Simulation summary

## SrZnAsF in P4/nmm, (100)-oriented surface, 4.1 Å film
vdW-DF-C09 results
computed E_g^dir: 1.240 eV

## PbCdOCl₂ in P2₁/c, (010)-oriented surface, 12.1 Å film
HSE06 results
computed E_g^dir: 4.564 eV